Simulation summary

AM05 run on PdInSn (space group P4mm, no. 99), at 4 GPa (remark: doubtful) finished: average DOS within approximately ±0.2 eV of the Fermi level = 0.434 states/eV per atom
optPBE-vdW run on LaFe2Si (space group P63/mmc, no. 194) finished: average DOS within approximately ±0.2 eV of the Fermi level = 0.649 states/eV per atom, DOS spin polarization near EF = 5.70 %, maximum local spin moment = 1.375 μ_B
DFT (LDA) run on Cd2SnSe3 (space group P-3m1, no. 164) finished: calculated band-gap energy = 0.00 eV
DFT-HSE06 run on Na2BaSrB2O6 (space group Cm, no. 8), -2% (100) biaxial strain (remark: doubtful) finished: harmonic mean of the directional hole effective masses = 2.167 m_e
DFT-PBEsol run on Al3GaP4S12Se4 (space group P1, no. 1), +0.5% (001) biaxial strain finished: harmonic mean of the directional hole effective masses = 0.789 m_e, strain energy Es = 0.135 meV/atom, mean biaxial stress (tension positive) = 0.244 GPa
SCAN run on MgCdZn2O4 (space group R3m, no. 160), +1% (11-20) biaxial strain finished: me* = 0.20 m_e
AK13 run on nickel titanate (space group Pnma, no. 62) finished: calculated band-gap energy = 1.36 eV
DFT-r2SCAN run on Te2SeSO8 (space group Cm, no. 8), uniaxial strain ∥ [100]: -2.4%, transverse dimensions constant finished: calculated band-gap energy = 3.29 eV
PET-OMAD-S (machine-learned potential) run on In2GaAlSb4 (space group P3m1, no. 156) finished: volume = 31.7 A^3/atom
B3PW91 run on BiAs7S12 (space group Pm, no. 6), +0.8% (010) biaxial strain finished: calculated band-gap energy = 2.05 eV
rSCAN run on ordered AlP0.25As0.75 (space group Amm2, no. 38), lattice parameters set to Ga4PAs3 values finished: me* = 0.31 m_e
DFT-PBEsol run on Mn7CuN2 (space group P4/mmm) (remark: doubtful: the cell isn't fully relaxed) finished: average DOS within approximately ±0.2 eV of the Fermi level = 0.988 states/eV per atom, DOS spin polarization near EF = -31.08 %, maximum local spin moment = 2.676 μ_B